Simulation summary

| Formula | Symmetry | Case | experiment | Method | Remark | Result |
|---|---|---|---|---|---|---|
| CdPb2SeTe2 | P-3m1 | antimony substituting for tellurium, 1 in every 8 substituted | - | DFT-r2SCAN | - | substitution energy 1.57 eV |
| Zr2Sn3Se10 | C2/m | - | - | LDA (VWN) | - | average electron effective mass 0.72 mₑ |
| Sc16Zr2As6P9S3 | P-1 | middle pair | - | DFT-HSE06 | doubtful: it includes the strain energy of another functional's geometry | energy change ΔE on forming the pair from isolated defects -0.042 eV |
| TaTe2Br2 | C2/m | iodine substituting for tellurium (4-fold site), 1 in every 16 substituted | - | HSE06+D3(BJ) | doubtful: it includes the strain energy of another functional's geometry | substitution energy 0.02 eV |
| scheelite-type barium tungstate | I4_1/a | ruthenium substituting for tungsten, 10% Ru doping | - | DFT-PBEsol | doubtful | calculated largest energy gap near the Fermi level 1.958 eV |
| TaZr5Ge4 | P4/m | antimony substituting for germanium, 1 in every 12 substituted | - | optB88-vdW | doubtful: it includes the strain energy of another functional's geometry | substitution energy 0.80 eV |
| Ni8Ca | I4/mmm | neutral hydrogen in an interstitial position, 27-atom cell, chemical potentials of the pure elements | - | DFT-r2SCAN | - | E_form -0.14 eV |
| YGaI4 | C2/m | - | - | DFT (LDA) | doubtful | average electron effective mass 0.83 mₑ |
| Zr6BI12 | R-3 | hafnium substituting for zirconium, 1 in every 12 substituted | - | BEEF-vdW | doubtful: the average over energy may be far from the value at the Fermi level itself, and can even change the other way | DOS near E_F (about ±0.4 eV) 0.176 states/eV per atom |
| WNb3S8 | Cm | neutral vacant sulfur site (site 7 of 8), calculated in a cell of 36 atoms | - | rVV10 | - | mean outward NN displacement Δr around the defect 0.204 Å; maximum host-atom displacement 0.561 Å |
| YBa2S3 | - | (010) film, about 13 Å thick, orientation given in the ordered crystal's axes, with oxygen in place of the outermost sulfur | - | DFT-HSE06 | - | calculated bandgap 0.00 eV |
| Cu3PSe4 | Pmn21 | Hg substituting for Cu (site 1 of 2), 1 in 12 | - | DFT-PBEsol | - | substitution energy 0.74 eV |
| CuAg2Co2 | R3m | (11-20)-oriented surface, d_slab = 6.6 Å | - | DFT-r2SCAN | - | DOS near E_F (about ±0.2 eV) 0.467 states/eV per atom; spin polarization near the Fermi level -33.90 %; maximum site-projected spin moment 2.104 μB |
| Mn5PtNi6 | Pmmm | neutral O interstitial, 24-atom cell | - | DFT-PBEsol | - | maximum host-atom displacement 0.215 Å |
| Sn3NiPt2La3 | P-62m | (10-10)-oriented surface, d_slab = 19.7 Å | - | r2SCAN+rVV10 | - | DOS near E_F (about ±0.2 eV) 0.400 states/eV per atom |
| V2HfBaO8 | P-3m1 | tungsten substituting for vanadium, 1 in every 6 substituted | - | DFT-r2SCAN | doubtful | substitution energy 2.25 eV |
| BiY3Te2 | C2/m | - | - | DFT-PBEsol | - | DOS near E_F (about ±0.4 eV) 0.455 states/eV per atom |
| Mg3Hf3Zr | P63/m | neutral Hf vacancy, 28-atom cell, from the pure elements | - | MS2 | doubtful: it includes the strain energy of another functional's geometry | E_form 1.93 eV |
| Ir2Ti3Si3 | Cmcm | neutral vacant silicon site (next to 2 Ir and 7 Ti), calculated in a cell of 48 atoms | - | BEEF-vdW | - | DOS near E_F (about ±0.4 eV) 0.688 states/eV per atom |
| Lu2MgGe2 | P4/mbm | (100)-oriented surface, d_slab = 14.1 Å | - | DFT (LDA) | - | E_vac − E_F 3.47 eV |
| rock-salt potassium bromide | - | - | refractive index = 1.537 (long-wavelength limit, n infinity) | SCAN | - | photon energy at which the absorption coefficient reaches 10 μm⁻¹ 5.964 eV; reflectivity at 589 nm 6.085 %; n(589 nm) 1.655; extinction coefficient κ (λ = 589 nm) 0.000; n(193 nm) 2.135; extinction coefficient κ (λ = 193 nm) 0.209 |
| Cs6Tl3Ti3Br16Cl2 | Cm | middle pair | - | DFT-r2SCAN | - | minimum Cl–Cl separation 4.627 Å |
| Nb5Ta4 | I4/mmm | (100)-oriented surface, d_slab = 19.7 Å | - | DFT-PBEsol | - | E_vac − E_F 3.74 eV |
| Sn2Cu9Mg | C2/m | - | - | DFT-r2SCAN | - | DOS near E_F (about ±0.4 eV) 0.324 states/eV per atom |